Computed values

zinc-blende Si$_{0.5}$Ge$_{0.5}$, Y$_{Si}$, chemically ordered alloy, total spin moment of 0 μ_B in the +1 charge state and 1 μ_B in the 0 charge state by DD-r2SCAN (remark: a lower electronic state was found; one vibration describes it poorly; such values missed their lab check) → Huang Rhys factor (charge +1, from the geometry of charge 0) 35, effective phonon energy (charge +1, along the +1/0 configuration coordinate) 9 meV, Huang Rhys factor (charge 0, from the geometry of charge +1) 24, effective phonon energy (charge 0, along the +1/0 configuration coordinate) 6 meV, emission width at 0 K (electron capture at charge +1) 0.04 eV
amorphous SiO$_{2}$ surface with an OH density of 4.1 nm⁻², bis(tert-butylimido)bis(dimethylamido)molybdenum adsorbed on a full inhibitor layer of (dimethylamino)trimethylsilane (bound by SiMe3(NMe2) + H* → SiC3H9* + C2H7N; 2.8 per nm²), surface cell area 1.45 nm², p = 10 Pa by transition-state theory on optB88-vdW//r2SCAN+rVV10 (remark: not checked against measurements; one patch of a glass that a learned potential made; the slab has a lower form; with estimated vibrations) → log10 of the equilibrium fractional coverage by the intact molecule, ignoring reactions (250 °C) -7.0